Simulation summary

| Compound | Case | Theory | Remark | Total arsenic spin population [electrons] | Total carbon spin population [electrons] | Total gallium spin population [electrons] |
|---|---|---|---|---|---|---|
| GaAs | C incorporated on the As sublattice adjacent to an As vacancy defect (CAs–VAs), q = +1, S = 1/2, approximate Cs symmetry | hybrid DFT (HSE06) | this charge is never the stable one | 0.23 | 0.00 | 0.77 |